| compound | functional | remark | adatom jump rate per path on the terrace at 25 °C [s⁻¹] | adatom jump rate per path on the terrace at 100 °C [s⁻¹] | adatom jump rate per path on the terrace at 250 °C [s⁻¹] | adatom jump rate per path on the terrace at 400 °C [s⁻¹] |
|---|---|---|---|---|---|---|
| single ruthenium adatom at a close-packed step of Ag(100) | transition-state theory on PBEsol with r²SCAN+rVV10's prefactor | the same calculation in r2SCAN+rVV10 missed its lab check on barriers; the adatom is metastable, as it's lower once it enters or rearranges the surface | 6e-05 | 0.14 | 1000 | 140000 |
| single Pt adatom at an A step (with a square microfacet) of Hf(0001) | transition-state theory on PBEsol | the same calculation in r2SCAN+rVV10 missed its lab check on barriers | 140000 | 3.8e+06 | 1.7e+08 | 1.4e+09 |